Computed values

Task: estimate the HSE06@PBE result for LaAgSn2O6 [P4/mmm] (at 8 GPa).
Answer: calculated electronic band gap 3.03 eV

Task: estimate the PBEsol result for RuPtNi2Ge4 (ruthenium platinum nickel germanide) [No. 6] (-1.2% biaxial strain in the (001) plane).
Answer: maximum distance from Ni to its first-shell neighbors 3.026 Å and relative change in the (001) interplanar spacing 1.551 %